Computed values

Compound & Symmetry & System & Method & Remark & Result \\
\hline
B5P2AsBi2 & C2 & - & hybrid DFT (HSE06) & - & calculated minimum direct band gap 2.124 eV \\
IrPt3 & Pm-3m & at the lattice parameters of IrRh3 & DFT (PBEsol) & - & near-Fermi-level density of states (DOS, window half-width ≈ 0.2 eV) 1.297 states/eV per atom; directionally averaged bare plasma frequency 8.993 eV; orientation-averaged ρλ product 3.765 10⁻¹⁶ Ω m² \\
MgSn3O4 & Amm2 & - & rVV10 & - & volume per atom 18.5 Å^3/atom \\
La3Y3Zn3Mg2Al & Imm2 & - & MACE-MPA-0 (machine-learned potential) & - & lowest Γ-point phonon frequency excluding acoustic modes (imaginary reported as negative) 44.04 cm^-1 \\
ordered Hg0.25Zn0.5Cd0.25S0.25Se0.75 & Cm & under biaxial strain of +1.5% in the (001) plane, other dimensions fixed & DFT (PBEsol) & - & energy difference ΔE with respect to the unstrained lattice 4.380 meV atom⁻¹; mean in-plane normal stress in the tension-positive convention 1.863 GPa \\
V6WO12 & R-3 & at the lattice parameters of In6WO12 & PET-OMat-S (machine-learned potential) & without LO-TO splitting & maximum zone-center phonon frequency (no LO-TO splitting) 691 cm^-1 \\
Th2NAsO & P3m1 & +0.5% biaxial strain in the (0001) plane & DFT (PBEsol) & doubtful & εs 25.9 \\
Sc2LiGa3 & P3m1 & - & DFT (r2SCAN) & - & density 4.760 g/cm³; mean nearest-neighbor separation 2.638 Å; a-axis lattice constant 4.291 Å; c-axis length 6.696 Å; mean Li-site bond distance (CN = 10) 2.803 Å \\
Ti2PdAl3 & R-3m & - & PET-OMat-S (machine-learned potential) & - & formation enthalpy -0.57 eV per atom \\
ordered Cs0.5Rb1.5TlAgTe2 & Pm & - & PET-OMat-S (machine-learned potential) & - & volume per atom 40.7 Å^3/atom \\
ordered TiPdAuIn0.5Al0.5 & P-4m2 & - & PET-OMat-S (machine-learned potential) & - & incompressibility 133 GPa \\
Al4P3As & Amm2 & - & DFT (PBEsol) & - & εs 10.8 \\